Simulation summary

optB88-vdW run on CHfNZr in I4_1md finished: volume = 12.4 Å³ per atom
DFT-PBEsol run on AlNaTe2 in R-3m finished: theoretical band gap = 0.28 eV
r2SCAN+SOC run on Nb2Au in I4/mcm finished: theoretical band gap = 0.00 eV
DFT-HSE06 run on Al2Co2Ni in R3m finished: density of states within about 0.2 eV of the Fermi level = 0.345 states/eV per atom, spin polarisation near the Fermi level = -39.85 %, largest spin moment on one atom = 1.927 μB
PET-MAD-S 1.6 (machine-learned potential) run on CuZn6 in Fm-3m finished: lowest optical phonon at the zone centre (negative if imaginary) = 58.62 cm⁻¹
DFT-PBEsol run on AuLaS2 in Pnnm finished: bulk modulus = 53 GPa
AM05 run on Ca2PbSrTe4 in P2/m finished: formation energy = -1.31 eV per atom
r2SCAN-L run on HfMoSi2C4 in P3m1 finished: formation energy = 0.01 eV per atom
DFT-HSE06 run on Cl6CsRb2Tl in R3 finished: electron effective mass = 1.03 electron masses
DFT-PBEsol run on GeO8PbSi2 in Immm finished: bulk modulus = 225 GPa
DFT-r2SCAN run on Sn3S2I2 in C2/m finished: hole mass (harmonic mean over directions) = 0.219 m_e, highest zone-centre vibration of the computed cell = 252.2 cm⁻¹
DFT-PBEsol run on Fe3Ni5 in P2/m finished: bulk modulus = 219 GPa
DFT-r2SCAN run on CsCuCdSe2 in Cmme finished: lattice constant a = 6.685 Å, lattice constant b = 14.69 Å, lattice constant c = 6.118 Å, density = 5.161 g/cm³, mean distance to the nearest neighbour = 2.634 Å
LAK run on Al2GaNP2 in Imm2 finished: volume = 17.1 Å³ per atom
HISS+SOC run on Pb3SSe2 in C2/m finished: theoretical smallest direct gap = 0.383 eV
DFT-HSE06 run on Cu4KNb2S8Tl in Pm finished: highest zone-centre vibration of the computed cell = 455.7 cm⁻¹
DD-RSH-CAM run on wurtzite BeS in P63mc, +2% biaxial strain in the (0001) plane, other dimensions held finished: theoretical smallest direct gap = 6.469 eV
DD-RSH-CAM+SOC run on Lu2HfZrN2O4 in C2 finished: theoretical band gap = 4.31 eV
DFT-r2SCAN run on AsGaIn5P3Sb2 in P1 (remark: doubtful: the gap is so narrow that the bands may be inverted) finished: hole mass (harmonic mean over directions) = 0.069 m_e
PET-OMAD-S (machine-learned potential) run on SiW in P4/nmm finished: elastic constant C44 = 192.9 GPa, Poisson's ratio (Hill average) = 0.248, longitudinal speed of sound in a polycrystal = 5.766 km/s, transverse speed of sound in a polycrystal = 3.337 km/s, elastic Debye temperature = 458.6 K
PET-OMat-S (machine-learned potential) run on CuMn3 in Pm-3m finished: formation energy = 0.12 eV per atom
DFT-PBEsol run on B2NP in P3m1, biaxially strained by +2% in the (10-10) plane (remark: without LO-TO splitting) finished: highest zone-center phonon = 916 cm⁻¹
DFT-r2SCAN run on C2N3Ru2W3 in P-6m2 finished: magnetic moment = 0.20 μB per atom
DFT-HSE06 run on H4Lu2S2Sr in I4/mmm, -0.5% uniaxial strain parallel to [100] finished: lattice constant c = 18.87 Å, density = 6.395 g/cm³, mean distance to the nearest neighbour = 2.439 Å, shortest distance from Sr to its first shell of neighbours = 2.401 Å, longest distance from Sr to its first shell of neighbours = 2.408 Å, mean transverse strain = 0.108 %
r2SCAN+SOC run on PdPtZr6 in Pm-3 finished: formation energy = -0.46 eV per atom
DFT-r2SCAN run on Mo2NbRu in P4/mmm finished: density = 10.21 g/cm³, mean distance to the nearest neighbour = 2.731 Å, lattice constant a = 4.474 Å, lattice constant c = 3.135 Å, mean distance from the Ru site to its 8 nearest neighbours = 2.731 Å
DFT-PBEsol run on AlN4Sc2Y in R-3m, 3 GPa finished: lowest optical phonon at the zone centre (negative if imaginary) = 142.4 cm⁻¹
DFT-r2SCAN run on AlBiTeZn in R3m finished: volume = 30.4 Å³ per atom
rVV10 run on BiSbSe5Sn2 in R3m finished: density of states within about 0.2 eV of the Fermi level = 0.100 states/eV per atom, shear modulus (Hill average) = 12.10 GPa, Young's modulus (Hill average) = 32.49 GPa, elastic constant C11 = 62.62 GPa, elastic constant C12 = 29.65 GPa, elastic constant C13 = 23.70 GPa
PET-OMAD-S (machine-learned potential) run on Ga2NbTi in P4/mmm (remark: without LO-TO splitting) finished: highest zone-center phonon = 279 cm⁻¹
DFT-r2SCAN run on RbK2NaBr4 in P2/m finished: volume = 35.2 Å³ per atom
PET-OMat-S (machine-learned potential) run on Ca4Pt in Pm-3m, using the Ca4Ni cell parameters (remark: without LO-TO splitting) finished: highest zone-center phonon = 243 cm⁻¹